Computed values

[vdW-DF2] Al₇Zn₂ (space group No. 162), (101̄0) facet, 16.9-Å-thick slab: work function φ = 4.3 eV